According to DFT (r2SCAN), interstitial P in NiSi (space group Pnma) (another low site, P takes a site of Ni and pushes that atom out, P next to 3 Ni and 4 Si, host Ni displaced off the lattice sites, 0.54 Å from the nearest ideal Ni site) has a closest P-Ni contact of 2.14 Å and a closest P-Si contact of 2.22 Å.